Computed values

* Ag/Cu(100), single adatom at a close-packed step: RPBE step-foot site energy referenced to the terrace -0.249 eV
* one Ni adatom at the A step of Ru(0001), the step with a square microfacet: RPBE step-foot site energy referenced to the terrace -0.806 eV
* a single Ir adatom at a B step (with a triangular microfacet), with Bi in every second site of its edge, of Ir(111): r²SCAN+rVV10 (remark: the adatom is metastable, as it's lower once it enters or rearranges the surface; the added element's arrangement is assumed) step-foot site energy referenced to the terrace -0.920 eV